low-density non-crystalline InGaZnO4 (mass density 5.53 g/cm³), In atom (with a share of the trapped electrons; neighbours O at 2.18, 2.19, 2.20 and 2.22 Å; nearest metal In at 2.85 Å; 2.13 Å from the defect) at an O vacancy holding one H (charge -1; as H on metal; the missing O was bonded to 2 In and 1 Ga; nearest metals In at 1.9 Å, Ga at 1.9 Å, In at 2.1 Å, Zn at 3.9 Å and Zn at 3.9 Å); LAK ΔSCF on r2SCAN geometries (remark: not checked against measurements; a learned potential made the glass; metals trap two of the electrons, and in HSE06 such forms are almost never as stable as charge +1; without the cell's charged background, about 0.2 eV higher per unit of positive charge); core-level In 3d binding-energy shift (relative to its element's mean in the defect-free film): -0.45 eV